Computed values

Formula & Space group & Method & Result \\
\hline
Pt2 Sn2 Y1 & P4/nmm & DFT-r2SCAN & partial DOS of Y 4d states at EF per eV and Y atom 0.81; partial DOS of Pt 5d states at EF per eV and Pt atom 0.31; partial DOS of Sn 5s states at EF per eV and Sn atom 0.046; partial DOS of Sn 5p states at EF per eV and Sn atom 0.36 \\
MnOF & Pm & r²SCAN+U & calculated energy gap for the semiconducting spin direction 1.92 eV \\
Ba2 La1 S4 Y1 & P2/m & r²SCAN+rVV10 & CIELAB lightness L* 31; a* value 17; CIELAB yellow-blue coordinate b* 1; metric chroma C*ab 17 \\
Mo3 Ta1 & Immm & DFT-r2SCAN & ε1 at 633 nm 0.62; imaginary part of the dielectric constant at a wavelength of 633 nm 28 \\
Ge1 P4 Si1 Zn2 & I-4 & DFT-r2SCAN & pressure derivative of the band gap -9.7 meV/GPa; calculated change in band gap per unit volumetric strain 0.86 eV; calculated logarithmic volume derivative of the minimum direct bandgap 1.92 eV; B 89.0 GPa \\
Ca2 Mg3 Pd4 & Cmce & DFT-r2SCAN & bandwidth of hyperbolic dispersion 0.00 eV; average interband dielectric loss factor ε″ over the 800–2500 nm band 47 \\
Hf6Al7 & R-3m & DFT-r2SCAN & intraband plasma frequency 2.32 eV; rms electron group velocity at EF 3.14 ×10⁵ m/s; figure of merit ρ0λ 30.6 ×10⁻¹⁶ Ω m²; min. plasma freq. 2.21 eV; maximum plasma frequency 2.54 eV; resistivity × MFP along the best axis 26.9 ×10⁻¹⁶ Ω m² \\
Ge1 Mn1 O1 S1 & P4/nmm & DFT-r2SCAN & Mn–O nearest-neighbor distance 2.03 angstrom; Ge–S nearest-neighbor distance 2.37 angstrom \\
Co1 Ni3 Si4 & P21/m & DFT-r2SCAN & C46 -1.8 GPa \\
C2 Li1 Lu1 N4 & Pbcn & DFT-r2SCAN & Lu quadrupolar coupling constant CQ (absolute value) 782 MHz; position of the highest-frequency peak in the lutetium NQR spectrum 167 MHz; Vzz(C) -4.23 ×10²¹ V/m²; C quadrupolar asymmetry parameter ηQ 0.03 \\
InSn & P21/m & DFT-r2SCAN & average net Bader charge per In atom 0.07 e; average net Bader charge per Sn atom -0.07 e \\
Ag4 In2 Mg1 Sr1 & R-3m & DFT-r2SCAN & average net Bader charge per Sr atom 1.40 e; average net Bader charge per Mg atom 1.57 e; average net Bader charge per Ag atom -0.75 e; average net Bader charge per In atom 0.02 e \\
Co1 O6 Sr2 W1 & P21/c & DFT-HSE06 & calculated band gap 3.35 eV \\
Mn2 Rh1 Zr3 & P4/mmm & DFT-r2SCAN & mean atoms-in-molecules (AIM) basin volume for Zr 16.0 Å3; mean atoms-in-molecules (AIM) basin volume for Mn 19.9 Å3; mean atoms-in-molecules (AIM) basin volume for Rh 22.2 Å3 \\
Br2 Cl1 N3 Sr6 & P-3m1 & DFT-r2SCAN & E(VB) − E(VB−1) 0.00 eV \\
Cs3 Mo4 O16 P3 & P1 & r²SCAN+U shifted to the HSE06 gap & calculated absorption threshold measured from the band-gap energy 0.17 eV; direct absorption edge (α = 10 μm⁻¹) 4.16 eV; direct optical absorption coefficient α at λ = 589 nm 0.60 per μm; maximum theoretical PV efficiency for a 0.5-micrometer-thick absorber (direct absorption only) 18.5 % \\